Within optB88-vdW on rev-vdW-DF2 geometries, an ordered monolayer of the phosphonic acid C4H11O3P (R-PO(OH)2 → RPO3H* + ½ H2, R = butyl) on clean Re(0001) single-crystal surface (remark: not checked against measurements; a small difference, which magnifies errors) is found to have a reaction energy per added molecule (on going from 3.81 to 4.36 per nm², negative if favourable) of -2.9 eV and a reaction energy per added molecule (on going from 4.36 to 5.08 per nm², negative if favourable) of -3.2 eV.
Within BEEF-vdW on rev-vdW-DF2 geometries, an ordered monolayer of the alcohol C8H18O (R-OH → RO* + ½ H2, R = octyl) on clean Au(111) single-crystal surface (surface density 4.58 molecules per nm², 1 in each cell) (remark: this kind of calculation missed its lab check; such changes were mostly too negative; without the herringbone reconstruction) is found to have a change in work function on coating of -0.61 eV.
Si on Hf's site next to a vacancy of O in HfSiO4 (I41/amd) (in its lowest form at each charge) was studied in DD-r2SCAN (remark: not checked against measurements), where its relaxation volume (charge -1, Fermi level at the valence band top) equals -0.6 Å³ and its relaxation volume (charge -1, Fermi level at the conduction band bottom) equals -4.5 Å³.
Within r2SCAN with HSE06 band edges, phosphorus replacing nitrogen (P_{N}) in Al7BN8 (Cm, #8) (ordered alloy, 2a site coordinated by 1 B and 3 Al at an average distance of 1.83 Å) (remark: the host's gap may be too narrow) is found to have a transition level above valence band (+2/0) of 1.32 eV and a transition level below conduction band (+2/0) of 3.76 eV.